First-principles data

crystal, space group, system, theory, remark, result, experiment
Mn3Be2Al, P-3m1, -, r2SCAN meta-GGA, -, volumetric mass density 5.11 g/cm³; decomposition energy (negative if stable) 103 meV per atom; atomization energy per atom 3.61 eV atom⁻¹; electronic density of states at the Fermi level N(E_F) 0.44 per eV per atom, -
Tl3BiS3, R3m, -, r2SCAN+rVV10, -, volumetric mass density 7.81 g/cm³; decomposition energy (negative if stable) 54 meV per atom; atomization energy per atom 3.11 eV atom⁻¹, -
trigonal Co₂MgO₃, "P3̄m1, #164", -, r2SCAN+U, -, max. atomic moment 2.60 μB; saturation magnetisation μ_0M_s 0.00 T; min(E_non-FM) − E_FM -37 meV per magnetic atom, -
cubic Ni₂Mg₃As, "Fd3̄m, #227", -, r2SCAN meta-GGA, -, mean atomic volume 15.3 Å^3/atom, -
cubic ZnNaH₃, "Pm3̄m, #221", -, DFT (PBE), -, net spin moment 0.00 μB per atom, -
hexagonal Mn₃NaTe₄, "P6₃/mmc, #194", -, r2SCAN meta-GGA, -, mean atomic volume 26.1 Å^3/atom, -
orthorhombic DyI₃, "Cmcm, #63", -, rev-vdW-DF2, -, formation energy per atom -1.39 eV atom⁻¹, DyI3 (R-3): formation enthalpy = -602 kJ/mol (298 K)
orthorhombic VCo₂CuS₄, "Cmm2, #35", -, r2SCAN meta-GGA, -, net spin moment 0.00 μB per atom, -
rhombohedral CuFe₃Sb₁₂, "R3̄, #148", -, r2SCAN meta-GGA, the magnetic order is undecided, net spin moment 0.06 μB per atom, -
RbSr3Sn3Cl13, R3, -, HSEsol, -, calculated minimum direct energy gap 4.46 eV; calculated band-gap energy (incl. SOC) 4.33 eV; volumetric mass density 3.27 g/cm³; decomposition energy (negative if stable) 44 meV per atom, -
CaP2O4F4, C2/c, -, r2SCAN+rVV10, -, mean atomic volume 12.8 Å^3/atom, -
Cs2RbYF6, Fm-3m, -, DFT (PBE), -, volumetric mass density 3.90 g/cm³; decomposition energy (negative if stable) 4 meV per atom; atomization energy per atom 4.65 eV atom⁻¹, -
triclinic P₂Cl₅OF, "P1̄, #2", -, r2SCAN+D4, -, mean atomic volume 24.9 Å^3/atom, -
TaP, P-6m2, -, DFT (PBE), -, modulus of elasticity in shear 125 GPa; modulus of elasticity 311 GPa, -
CI4, I-42m, -, r2SCAN+D4, -, lattice energy (E_latt) 82.3 kJ/mol, -
tetragonal ZnCdSi₂As₄, "I4̄2m, #121", -, DFT (PBE), -, net spin moment 0.00 μB per atom, -
KCuZnSe2, I-4m2, -, DFT (PBE), -, volumetric mass density 4.68 g/cm³; decomposition energy (negative if stable) 19 meV per atom; atomization energy per atom 2.85 eV atom⁻¹, -
orthorhombic Pt₂NiPa, "Cmcm, #63", -, r2SCAN meta-GGA, -, mean atomic volume 16.9 Å^3/atom, -
hexagonal Be₂W₂C₃, "P6̄m2, #187", -, r2SCAN meta-GGA, -, net spin moment 0.00 μB per atom, -
ScCo2Al, Fm-3m, -, r2SCAN meta-GGA, -, volumetric mass density 5.99 g/cm³; atomization energy per atom 4.69 eV atom⁻¹; electronic density of states at the Fermi level N(E_F) 0.302 per eV per atom, -
CaPt4Be4, I4/mmm, -, r2SCAN meta-GGA, -, net spin moment 0.00 μB per atom, -
triclinic Zr₅Ca₂O₁₂, "P1̄, #2", -, DFT (PBE), -, volumetric mass density 4.92 g/cm³; decomposition energy (negative if stable) 17 meV per atom; atomization energy per atom 7.14 eV atom⁻¹, -
orthorhombic Co₂KTe₂, "Cmmm, #65", -, r2SCAN+rVV10, -, net spin moment 0.00 μB per atom, -
orthorhombic CoLaBaO₄, "Cmmm, #65", -, r2SCAN meta-GGA, the magnetic order is undecided, max. atomic moment 2.72 μB; saturation magnetisation μ_0M_s 0.00 T; spin polarization ratio at the Fermi energy (absolute value) 0.0 %; min(E_non-FM) − E_FM -3 meV per magnetic atom, -
orthorhombic AuCsS, "Pnma, #62", -, HSEsol, -, calculated VBM–CBM gap 2.83 eV, -
MgCrO4, Cmcm, -, r2SCAN meta-GGA, -, net spin moment 0.00 μB per atom, -
orthorhombic MoVLiCl₆, "Fdd2, #43", -, DFT (PBE), -, mean atomic volume 22.3 Å^3/atom, -
rhombohedral SnLi₇, "R3̄m, #166", -, DFT (PBE), -, mean atomic volume 18.6 Å^3/atom, -
cubic Os₃Ru₄Nb₉, "Pm3̄m, #221", -, DFT (PBE), -, bulk modulus B 240 GPa, -
rhombohedral CrInO₃, "R3c, #161", start: HSE06, spin-polarised G0W0@HSE06 (with PBE+U's spin-orbit coupling added), -, HSE06+G0W0 band gap with spin-orbit coupling 3.80 eV; exchange splitting of the conduction band minimum from G0W0 on top of HSE06 including spin-orbit coupling 0.07 eV; separation between the CBM and the lowest empty d state in spin-orbit-corrected one-shot GW starting from HSE06 0.94 eV, -
monoclinic As₂Te₆Cl₄, "C2, #5", -, HSE06 hybrid DFT, -, calculated minimum direct energy gap 1.59 eV, -
cubic HgY₂S₄, "Fd3̄m, #227", -, r2SCAN meta-GGA, -, net spin moment 0.00 μB per atom, -